gaseous Fe(acac)3 (name: tris(acetylacetonato)iron) was studied in ωB97M-V//ωB97X-D3(BJ), where its Fe 3d share of the extra electron's orbital in the relaxed anion equals 93 % and its root-mean-square radius of the extra electron's orbital in the relaxed anion equals 1.1 Å.